Simulation summary

r²SCAN+D3(BJ) gives a neutral Pt-site vacancy (V(Pt)) in AgPt2Mo9 in P2/m, No. 10 (24-atom supercell) a DOS near EF (about ±0.4 eV) of 0.763 states/eV per atom.
r²SCAN predicts that zincblende InAs in F-43m, No. 216 has a calculated ε(lowest unoccupied) − ε(highest occupied) of 0.083 eV.
r²SCAN+D3(BJ) predicts that a neutral Al antisite on the Cu site (Al(Cu)) (site 2 of 3) in Al2Cu3Ti5 in P3m1, No. 156 (40-atom supercell) has a DOS near EF (about ±0.4 eV) of 0.754 states/eV per atom.
r²SCAN gives a neutral B interstitial in Ag4GaSn in C2/m (24-atom cell, from the pure elements) an energy of formation of 1.90 eV.
LDA gives the (100) face of MoTa3 in I4/mmm, No. 139 (6.9 Å thick film) (remark: doubtful) a DOS near EF (about ±0.2 eV) of 1.162 states/eV per atom.
MS-B86bl gives the (0001) face of CoRu2 in P-3m1, No. 164 (18.9 Å thick film) (remark: doubtful) a workfunction of 5.10 eV.
PBEsol gives the (100) face of Mg2Si in P4/nmm, No. 129 (4.1 Å thick film) a workfunction of 3.22 eV.
HSE06 gives substitutional Sn on the Al site (Sn(Al)) (5-fold site) in Al3Zn4AuLa2 in P-4m2, No. 115 (1 out of 12) a DOS near EF (about ±0.4 eV) of 0.371 states/eV per atom.
r²SCAN gives AgSb3 in R-3m an average volume per atom of 26.3 A^3/atom.
BLYP+U+SOC predicts that the (100) surface of DyAu2Al2 in P4/nmm (4.3 Å film) has a workfunction of 3.61 eV.
PBEsol gives Mg2SrF6 in P-31m, No. 162 a me* of 0.53 m_0.
PET-OMat-S (machine-learned potential) predicts that TiCr2Te5S in Cm (remark: doubtful: it includes the strain energy of another functional's geometry) has an E_form of -0.45 eV atom⁻¹.
PBEsol gives NiPd3Ge4 in Pm, No. 6 a DOS near EF (about ±0.4 eV) of 0.298 states/eV per atom.
HSE03+SOC gives the (001) face of AuCsTe in Pmma, No. 51 (7.3 Å thick film) a calculated smallest valence-to-conduction band gap at the same k-point of 1.681 eV.
r²SCAN gives MoZr2HfC4 in R3m, No. 160 an E_form of -0.81 eV atom⁻¹.
PBEsol predicts that a thin film exposing the (001) face of GaInCa3 (approximately 8 Å in thickness, {110}-oriented in the parent tetragonal frame, lithium in place of the outermost calcium) has a workfunction of 3.63 eV.
HSE06+D3(BJ) gives a sheet of NbTi2Mo2S10 in Cm (1 layer) a calculated E_gap of 0.00 eV.
PBEsol predicts that a neutral N vacancy (site 4 of 4) in In3Al3B2N8 in Cmm2 (32-atom cell, from the pure elements) has an energy of formation of 1.66 eV.
LDA predicts that AlSb in P42/mnm has a mh* (harmonic average over directions) of 0.309 m_0. In the lab, AlSb (zincblende, F-43m) shows a hole mass of 0.4 m_e (300 K).
r²SCAN predicts that SnBa5S6 in C2/m, No. 12 (remark: doubtful) has a mh* (harmonic average over directions) of 1.710 m_0.
PBEsol gives AlTi4N3 in P63/mmc, No. 194 (remark: doubtful: it includes the strain energy of another functional's geometry) an E_form of -1.82 eV atom⁻¹.
LDA gives the (10-10) face of Al3Cu2NiY3 in P-62m, No. 189 (12.0 Å thick film) (remark: doubtful: it includes the strain energy of another functional's geometry) an E_surf of 1.77 J m-2.
r²SCAN predicts that Zn4Hg8Se6Te3S3 in Cm, No. 8 has a mean Te–neighbor distance (4 nearest neighbors) of 2.771 Å and a mean S–neighbor distance (4 nearest neighbors) of 2.554 Å.
HSE06 predicts that ZnAgRbSe2 in C2/m, No. 12 has a calculated largest spacing between adjacent energy levels near the Fermi level of 2.462 eV and a calculated ε(lowest unoccupied) − ε(highest occupied) of 2.462 eV.
r²SCAN gives the (001) face of YbBr2 in Pbcn, No. 60 (10.8 Å thick film) a calculated smallest valence-to-conduction band gap at the same k-point of 0.892 eV.
HSE06 predicts that Heusler Co2MnSi in Fm-3m, No. 225 (remark: doubtful: the average over energy may be far from the value at the Fermi level itself, and can even change the other way) has a spin polarization P close to the Fermi level of 41.91 %.
GW (G0W0@r²SCAN) predicts that a neutral Br-site vacancy (V(Br)) in TlGeSbBr6 in P312, No. 149 (27-atom supercell) (remark: doubtful) has a calculated largest spacing between adjacent energy levels near the Fermi level of 1.822 eV.
r²SCAN gives neutral interstitial H (H(i)) in Au4Pd4Ba3 in I-42m, No. 121 (33-atom supercell) a max. displacement of host atoms of 0.191 Å.
PBEsol predicts that neutral interstitial H (H(i)) in Ni14MnV in P4/mmm, No. 123 (32-atom supercell) has a max. displacement of host atoms of 0.036 Å.
PBEsol gives InRuZr6Si in P-6, No. 174 a B0 of 119 GPa.
PBEsol predicts that In4Pt16Ce3La in P-43m, No. 215 has an E_form of -0.80 eV atom⁻¹.
r²SCAN+rVV10 predicts that the (001) surface of TaPt2 in Cmcm (11.8 Å film) has a calculated E_gap of 0.00 eV.